DFT results

Formula & Space group & Method & Result \\
\hline
MnNi4Al & C2/m & r2SCAN & manganese 3d occupation number per atom 5.7; occupied Mn 3d band center relative to the Fermi level -2.82 eV; nickel 3d occupation number per atom 8.9; occupied Ni 3d band center relative to the Fermi level -1.84 eV; aluminum 3p occupation number per atom 2.6; occupied Al 3p band center relative to the Fermi level -4.03 eV \\
Ti$_{17}$O$_{24}$N$_{6}$ & #5 & r2SCAN+U & bulk/shear modulus ratio 2.23; longitudinal speed of sound 8.56 km/s; transverse acoustic velocity 4.54 km/s; average elastic wave velocity v$_{m}$ 5.07 km/s; θ$_{D}$ 666 K; minimum lattice thermal conductivity κ$_{min}$ 1.9 W m-1 K-1 \\
Sc$_{3}$GaB$_{4}$ & #47 & r2SCAN & reflectance at 450 nm 40 %; reflectance at 550 nm 39 %; reflectance at 633 nm 39 %; reflectance at 650 nm 40 % \\
KY(TeO3)2 & Pnma & HSE06 & computed minimum direct band gap 4.23 eV; computed band gap with SOC 4.23 eV; computed E$_{g}$^dir (with SOC) 4.23 eV \\
RbK2CuF6 & P21/c & r2SCAN & E_above_hull 27 meV atom⁻¹; crystal binding energy relative to isolated atoms 3.71 eV atom⁻¹; calculated density 3.36 g/cm³ \\
ThCu$_{2}$ & #191 & r2SCAN & CIELAB lightness L* 87; colour parameter a* -6; CIE b* 23; C*$_{ab}$ 23 \\
TbRh3B2 & No. 191 & r2SCAN & unscreened free-electron (Drude) plasma energy 4.92 eV; minimum unscreened plasma energy over polarizations 3.00 eV; lowest plasmon excitation energy 12.96 eV; plasmonic FOM (−Re ε/Im ε) at 633 nm 0.20; solar absorptivity of the opaque material 40 %; visible light transmittance of a 10 nm film 30 % \\
MgNiRh2 & P4/mmm & r2SCAN & bulk modulus B$_{0}$ 175 GPa \\
Sc$_{4}$HfIn$_{5}$ & #123 & r2SCAN & formation energy per atom -0.49 eV atom⁻¹ \\
LaIrSe$_{3}$ & #62 & r2SCAN & mean energy of the filled selenium 4p states measured from the valence band edge -3.49 eV \\
beta-BiTaO$_{4}$ & - & r2SCAN & elastic constant C$_{11}$ 205 GPa; elastic constant C$_{12}$ 52.7 GPa; elastic constant C$_{13}$ 75.6 GPa; elastic constant C$_{22}$ 176 GPa; elastic constant C$_{23}$ 59.0 GPa; elastic constant C$_{33}$ 171 GPa \\
K$_{2}$B$_{4}$O$_{5}$(OH)$_{4}$·H$_{2}$O & #2 & r2SCAN & potassium 3p occupation number per atom 6.0; mean energy of the filled potassium 3p states measured from the valence band edge -10.92 eV; hydrogen 1s occupation number per atom 0.4; mean energy of the filled hydrogen 1s states measured from the valence band edge -6.11 eV; boron 2p occupation number per atom 1.1; mean energy of the filled boron 2p states measured from the valence band edge -4.75 eV \\